Computed values

- otherwise clean Si(001)-(2×1) surface, reaction AsH* → As* + H* (decomposition of an adsorbed fragment; the group's H moves to a surface Si atom that is three or more bonds from its site) bridging neighbouring atoms of two dimers in one row (Si and Si), 2.36 nm² cell: r²SCAN+rVV10 (remark: this method missed its lab check on barriers; the path was followed in a higher electronic state; the reference surface relaxed to a lower form) energy barrier 1.49 eV, reverse reaction barrier 2.30 eV
- amorphous SiO₂ with a surface Si-CH₃ density of 4.1 nm⁻², etch step (*O)2Si(CH3)2 + H2O(g) → (*O)2Si(CH3)(OH) + CH4(g) (H2O replacing CH3), at the Si that starts bonded to O at 1.64, O at 1.65, C at 1.84 and C at 1.85 Å, whose 1.85 Å bond breaks, 1.45 nm² cell: r²SCAN+rVV10 (remark: this method missed its lab check on barriers; may include the release of crowding strain; one patch of a glass that a learned potential made; one site of one small amorphous model) ΔE‡ relative to the adsorbed reactants 2.18 eV, TS energy relative to isolated reactants 1.81 eV, reverse barrier height measured from the adsorbed product state 3.30 eV